Simulation summary

Crystal & Symmetry & Case & Theory & Remark & Result & experimental value \\
\hline
SrHfV2O8 & P-1 & - & DD-PBE0 & - & calculated widest DOS gap near the Fermi level EF 5.767 eV; calculated energy gap between occupied and unoccupied states 5.767 eV & - \\
Zr3NbAl12 & P4mm & neutral zirconium monovacancy (site 1 of 3), 64-atom supercell & r2SCAN & - & near-Fermi-level density of states (DOS, window half-width ≈ 0.4 eV) 0.274 states/eV per atom & - \\
Ra2LaOsO6(110) surface & Fm-3m & 12.2 Å thick & HSE06 & not the ground state & calculated bandgap energy 1.08 eV & - \\
Li2RaSiS4(100) surface & I-42m & 6.6 Å thick & N12 & - & ionization potential (IP) 5.60 eV & - \\
CaGe2O5 & P-1 & substitutional arsenic on the germanium site (site 3 of 3), substitution level 1/8 & r2SCAN & - & a-axis length 5.383 Å; unit-cell parameter b 5.578 Å; unit-cell parameter c 6.899 Å; average distance from the impurity site to the 4 nearest atoms 1.811 Å; relative change in mean atomic volume 0.068 % & - \\
Ru4Co4Ni3Rh & Fmm2 & - & PBEsol & - & average nearest-neighbor distance around Rh (CN = 12) 2.578 Å & - \\
SrZn2F6(11-20) surface & P-31m & 10.6 Å thick & r2SCAN & - & ionization potential (IP) 7.95 eV & - \\
bismuthinite (bismuth sulfide) & Pnma & - & rev-vdW-DF2 & - & enthalpy of formation -0.49 eV/atom & formation enthalpy = -143.1 kJ/mol (orthorhombic, 298 K) \\
beta-tungsten monoboride & Cmcm & substitutional aluminum on the boron site, substitution level 1/14 & r2SCAN & - & near-Fermi-level density of states (DOS, window half-width ≈ 0.4 eV) 0.358 states/eV per atom & - \\
Ca2Co3O8 & C2/m & substitutional fluorine on the oxygen site (site 1 of 3), substitution level 1/16 & HSE12s & - & near-Fermi-level density of states (DOS, window half-width ≈ 0.4 eV) 0.000 states/eV per atom; net spin magnetization integrated over the cell 5 μ_B; largest local magnetic moment (spin contribution) 1.107 μ_B & - \\
Rh8Cu & I4/mmm & (110) surface, 5.6 Å film & HSE06 & doubtful: it includes the strain energy of another functional's geometry & surface energy 2.32 J m-2 & - \\
Mg2Y3Au3Zn(010) surface & Amm2 & 19.5 Å thick & r2SCAN & - & mean NN distance 2.830 Å; geometric slab thickness excluding atomic radii 17.93 Å; shortest interatomic distance d_min 2.728 Å & - \\
In7GaAs5Sb3 & Pm & neutral indium monovacancy (site 7 of 7), 32-atom cell, chemical potentials of the pure elements & r2SCAN+SOC & doubtful: it includes the strain energy of another functional's geometry & formation energy 2.94 eV & - \\
TaAl2 & Pnma & substitutional titanium on the tantalum site, substitution level 1/8 & PBEsol+DMFT & - & long-time d-shell moment in the paramagnet (maximum over sites) 0.143 μ_B; maximum instantaneous local moment of a d shell 1.624 μ_B & - \\
HfTiTaPd & P4mm & - & r2SCAN & - & a-axis length 3.227 Å; unit-cell parameter c 6.778 Å; crystallographic density Dx 12.09 g cm⁻³; mean NN distance 2.809 Å; shortest interatomic distance d_min 2.786 Å & - \\
BaAg5Zn2(100) surface & Immm & 10.4 Å thick & PBEsol & - & near-Fermi-level density of states (DOS, window half-width ≈ 0.2 eV) 0.405 states/eV per atom & - \\
CsHg2TlSe4 & I222 & - & PBEsol & - & enthalpy of formation -0.42 eV/atom & - \\
Mg3Hf3Zr(0001) surface & P6_3/m & 7.4 Å thick & HSE06 & - & near-Fermi-level density of states (DOS, window half-width ≈ 0.2 eV) 0.762 states/eV per atom & - \\
Sc2Co3Si & P63/mmc & (10-10) surface, 4.3 Å film & r2SCAN & - & magnetic moment 0.47 μB/atom & - \\
Cs2Ga3 & Fmmm & neutral cesium monovacancy (18-fold site), 30-atom supercell & HSE06 & - & calculated energy gap between occupied and unoccupied states 0.000 eV & - \\
CaCu2GeS4(100) surface & I-42m & 5.8 Å thick & PET-OMat-S+D3(BJ) (machine-learned potential) & - & surface energy 0.76 J m-2 & - \\
Hf4NbC5 & C2/m & neutral hafnium monovacancy (site 1 of 2), 30-atom supercell & r2SCAN+SOC & - & near-Fermi-level density of states (DOS, window half-width ≈ 0.4 eV) 0.313 states/eV per atom & - \\
MgGa2SnN4 & Pm & substitutional arsenic on the nitrogen site (next to 3 Ga and 1 Mg), substitution level 1/16 & HSE06 & - & a-axis length 5.402 Å; unit-cell parameter b 3.348 Å; unit-cell parameter c 5.811 Å; average distance from the impurity site to the 4 nearest atoms 2.377 Å; relative change in mean atomic volume 4.482 % & - \\
Zr2RuGe2 & P4/mbm & neutral zirconium-on-ruthenium antisite, 30-atom supercell & PBEsol & - & near-Fermi-level density of states (DOS, window half-width ≈ 0.4 eV) 0.545 states/eV per atom & - \\